{"compound": "LiLaMn2O6", "space_group": "R32", "method": "r2SCAN", "magnetization M [μB/atom]": 0.00}
{"compound": "double perovskite Lu2NiMnO6", "method": "r2SCAN+U", "compression modulus [GPa]": 201}
{"compound": "BaB2S4", "space_group": "Cc", "method": "r2SCAN", "ρ [g/cc]": 3.15, "formation energy ΔEcp relative to the most competing phases [meV/atom]": -47, "cohesive energy [eV/atom]": 4.90}
{"compound": "TaFeRu2", "space_group": "Fm-3m", "method": "PBE", "formation energy [eV/atom]": -0.18}
{"compound": "UNb3B6", "space_group": "Amm2", "method": "PBE", "volume per atom [Å³/atom]": 11.0}
{"compound": "Ca5TeSe4", "space_group": "I4/mmm", "method": "vdW-DF-cx", "volume per atom [Å³/atom]": 26.7}
{"compound": "VWO5", "space_group": "P4/nmm", "method": "PBE", "volume per atom [Å³/atom]": 15.4}
{"compound": "Cs2TlGaF6", "space_group": "Fm-3m", "method": "r2SCAN", "ρ [g/cc]": 5.64, "formation energy ΔEcp relative to the most competing phases [meV/atom]": -20, "cohesive energy [eV/atom]": 3.97}
{"compound": "Mn2F5", "space_group": "Cmcm", "method": "r2SCAN+U", "volume per atom [Å³/atom]": 14.8}
{"compound": "AgTiVSe4", "space_group": "P2/m", "system": "element: Ag", "method": "r2SCAN+rVV10", "avg. E_bind of Ag in the lattice [eV/atom]": -0.04, "relative volume increase over the lattice with all silver extracted [%]": 17.0, "energy above competing phases after complete Ag removal [meV/atom]": 11, "average binding energy per Ag atom [eV]": -0.04, "energy above the convex hull with all silver removed [meV/atom]": 11}
{"compound": "Fe2Ga2S5", "space_group": "R-3m", "method": "r2SCAN", "volume per atom [Å³/atom]": 19.5}
{"compound": "Zr3Te4F4", "space_group": "P3m1", "method": "HSE06", "computed VBM–CBM gap [eV]": 1.00}